Computed values

| formula | symmetry | functional | photon energy at which the direct absorption coefficient reaches 10 μm⁻¹ [eV] | direct optical absorption coefficient α at λ = 589 nm [per μm] | ideal PCE at 0.5 μm absorber thickness (direct transitions only) [%] |
|---|---|---|---|---|---|
| aluminum orthoniobate (AlNbO4) | #216 | r²SCAN shifted to the HSE06 gap | 6.59 | 0.00 | 0.0 |
| Na2Ca3Al2F14 | I213 | r²SCAN shifted to the HSE06 gap | 10.43 | 0.00 | 0.0 |